When Hf3TaC2N2 (Cmmm) (on the lattice of Hf3ZrC2N2) is calculated with HISS+SOC, the calculated VBM–CBM gap is 0.00 eV.
We ran DFT-HSE06 on ordered LiCl₀.₅I₀.₅ (I-42d, #122) (-1.5% isotropic strain within the (001) plane) and found that its calculated VBM–CBM gap is 5.56 eV.
When ZnSc₂GeO₆ (R3, #146) (+1.8% shear deformation between [11-20] and [1-100]) is calculated with DD-PBE0, the calculated VBM–CBM gap is 5.84 eV.
When In₂ScKI₅Cl (P1, #1) is calculated with DFT-HSE06, the calculated VBM–CBM gap is 2.95 eV.
We ran DFT-PBEsol on SrLi₂Ag₂P₂ (R-3m, #166) (in the unit cell of Na₂Li₂SrP₂) and found that its calculated VBM–CBM gap is 0.00 eV.
We ran HSE06+D3(BJ) on SnHf₂S₄Te₂ (Cm, #8) and found that its calculated VBM–CBM gap is 0.00 eV.
As measured, Si0.5Ge0.5 (alloy, amorphous) has an optical gap of 1.43 eV (film, hydrogenated a-Si,Ge:H, about 50 at.% Ge, magnetron sputtered, Tauc plot). When ordered Si₀.₅Ge₀.₅ (R3, #146) (pressurized to 2.5 GPa) is calculated with DFT-r2SCAN, the calculated VBM–CBM gap is 0.00 eV.
We ran DFT-HSE06 on Hf2TiRu3Fe3Ge3 (Imm2) and found that its calculated VBM–CBM gap is 1.32 eV.
We ran DFT-r2SCAN on pyrite-type PtN₂ (+0.8% isotropic strain within the (001) plane) and found that its calculated VBM–CBM gap is 1.51 eV.
When HfCs₂F₆ (P-3m1, #164) is calculated with r2SCAN+D3(BJ)-ATM, the calculated VBM–CBM gap is 8.29 eV.
We ran optB86b-vdW on BaAu2ZnGa (I-4m2) and found that its calculated VBM–CBM gap is 0.00 eV.
When TiSi2C3 (P3m1) (on the lattice of TaSi2C3) is calculated with evGW0@r2SCAN, the calculated VBM–CBM gap is 1.97 eV.
We ran RS-DDH on HfZr2TiO8 (P-42m) (-0.5% biaxial strain in the (100) plane) and found that its calculated VBM–CBM gap is 5.41 eV.
When SnInAg₂Sb₂ (R3m, #160) (uniaxial strain ε = -2.25% along [0001]) is calculated with DFT-HSE06, the calculated VBM–CBM gap is 0.00 eV.
When WGaBiO₆ (P312, #149) is calculated with DFT-HSE06, the calculated VBM–CBM gap is 2.64 eV.
We ran DFT (LDA) on AgNa₂F₃ (Immm, #71) and found that its calculated VBM–CBM gap is 1.14 eV.
We ran DFT-HSE06 on ScY4N5 (I4/m) and found that its calculated VBM–CBM gap is 1.07 eV.
We ran r2SCAN+rVV10 on NiCdC₂O₆ (R-3, #148) (+1% isotropic strain within the (0001) plane) and found that its calculated VBM–CBM gap is 2.99 eV.
When GaNaGeSe₄ (I-4, #82) is calculated with DFT-PBEsol, the calculated VBM–CBM gap is 1.89 eV.
When TiPbSc₂O₆ (R3, #146) is calculated with DFT-HSE06, the calculated VBM–CBM gap is 3.83 eV.
When Ba3Sc2O7 (I4/mmm) is calculated with DFT-HSE06, the calculated VBM–CBM gap is 0.00 eV.
When Sc₃S₄ (C2/m, #12) is calculated with DFT-r2SCAN, the calculated VBM–CBM gap is 0.00 eV.
Experiment gives Au3Cu (ordered L1_2, Pm-3m) a band gap of 0 eV (metallic, no gap). When Au3Cu (P63/mmc) is calculated with vdW-DF-cx, the calculated VBM–CBM gap is 0.00 eV.
We ran TM on InAgAu₂Pd (P3m1, #156) and found that its calculated VBM–CBM gap is 0.00 eV.
We ran DFT-HSE06 on MgCdGe2P4 (I-4) and found that its calculated VBM–CBM gap is 2.16 eV.
We ran rSCAN on Nb₆CN₅ (P-31m, #162) and found that its calculated VBM–CBM gap is 0.00 eV.
When NiCuH₃ (Pm-3m, #221) (in the unit cell of LiNiH₃) is calculated with DFT-r2SCAN, the calculated VBM–CBM gap is 0.00 eV.
When As₃PS₆ (P2₁, #4) is calculated with HISS+SOC, the calculated VBM–CBM gap is 3.29 eV.
We ran OFR2 on MoZnSe₄ (P2/c, #13) and found that its calculated VBM–CBM gap is 0.00 eV.
When HfZr₂C₂N (P-3m1, #164) is calculated with DFT-r2SCAN, the calculated VBM–CBM gap is 0.00 eV.
When PbMgF₆ (Fm-3m, #225) is calculated with MS0, the calculated VBM–CBM gap is 3.38 eV.
We ran HISS+SOC on InAgCl₄ (I-4, #82) (pressurized to 3 GPa) and found that its calculated VBM–CBM gap is 4.54 eV.